Simulation summary

Ge2SSe (Pmc21), sheet, 1 layer by r²SCAN → electron affinity 3.27 eV